DFT results

C26H22Br2N2O4 (P-1) by r2SCAN+rVV10 → electron density of states mass 6.1 m_e, effective density of conduction states at 300 K 3.8e+20 per cm³, distance to the next conduction band 0.00 eV, hole mass 3.8 m_e, hole density of states mass 6.3 m_e, effective density of valence states at 300 K 3.9e+20 per cm³
PuB4O8 (C2/c) by r2SCAN → electron density of states mass 13 m_e, effective density of conduction states at 300 K 1.2e+21 per cm³, distance to the next conduction band of its spin 0.00 eV, distance to the conduction bottom of the other spin 1.05 eV, hole mass 7.9 m_e, hole density of states mass 8.8 m_e
Tl2SrPuSe4 (thallium strontium plutonium selenide) (P2/m) by r2SCAN+rVV10 → electron density of states mass 15 m_e, effective density of conduction states at 300 K 1.5e+21 per cm³, distance to the next conduction band of its spin 0.04 eV, hole mass 1.0 m_e, hole density of states mass 1.3 m_e, effective density of valence states at 300 K 3.6e+19 per cm³
Sm2O2Se (P-3m1) by r2SCAN → electron density of states mass 0.98 m_e, effective density of conduction states at 300 K 2.5e+19 per cm³, distance to the next conduction band 2.06 eV, hole mass 0.83 m_e, hole density of states mass 1.9 m_e, effective density of valence states at 300 K 6.8e+19 per cm³
TlMnSnCl5 (thallium manganese tin chloride) (C2/c) by r2SCAN+U+rVV10 → electron density of states mass 2.0 m_e, effective density of conduction states at 300 K 7.1e+19 per cm³, distance to the next conduction band of its spin 0.10 eV, hole mass 2.1 m_e, hole density of states mass 3.3 m_e, effective density of valence states at 300 K 1.5e+20 per cm³
SrLaAuTe3 (Cmcm) by r2SCAN+rVV10 → electron density of states mass 1.1 m_e, effective density of conduction states at 300 K 2.7e+19 per cm³, distance to the next conduction band 0.00 eV, hole mass 0.62 m_e, hole density of states mass 0.76 m_e, effective density of valence states at 300 K 1.7e+19 per cm³
CaFeF4 (calcium iron fluoride) (C2/c) by r2SCAN+U → electron density of states mass 2.5 m_e, effective density of conduction states at 300 K 1e+20 per cm³, distance to the next conduction band of its spin 0.08 eV, distance to the conduction bottom of the other spin 0.13 eV, hole mass 45 m_e, hole density of states mass 20 m_e
GaCaSrGeN (P21/m) by r2SCAN → electron density of states mass 1.9 m_e, effective density of conduction states at 300 K 6.8e+19 per cm³, distance to the next conduction band 0.00 eV, hole mass 0.22 m_e, hole density of states mass 0.50 m_e, effective density of valence states at 300 K 8.9e+18 per cm³